DFT results

Compound  Space group  System  Method  Remark  Result
hexagonal WMoO4  P-6m2  -1% (0001) biaxial strain  DFT-LDA  -  V/N 10.8 Å³/atom
NaAg2PS4  I-4  -  r2SCAN meta-GGA  doubtful: it includes the strain energy of another functional's geometry  relative energy E_rel (reference: I-42m ordering) 46.33 meV atom⁻¹